Calculated properties

Compound & Symmetry & System & Functional & Remark & D(E) averaged from about 0.2 eV below to about 0.2 eV above E$_F$ [states/eV per atom] \\
\hline
YbPdPb (10$\bar{1}$0) & P$\bar{6}$2m, No. 189 & t$_{film}$ = 13.5 Å & BEEF-vdW & doubtful & 0.517 \\